Computed values

According to r2SCAN+rVV10, Ta4Mn (I4/m) has an electronic density of states near the Fermi level (within about 0.2 eV) of 0.785 states/eV per atom. According to PBEsol, NiCu6 (Fmmm, no. 69) has an electronic density of states near the Fermi level (within about 0.2 eV) of 0.425 states/eV per atom. At the HSEsol level, ScAuSn (P-6m2, no. 187) shows an electronic density of states near the Fermi level (within about 0.2 eV) of 0.376 states/eV per atom and an average electron speed at the Fermi level of 6.731 10⁵ m/s. At the r2SCAN+D3(BJ) level, Ti2PSe2 (R-3m) shows an electronic density of states near the Fermi level (within about 0.2 eV) of 0.397 states/eV per atom.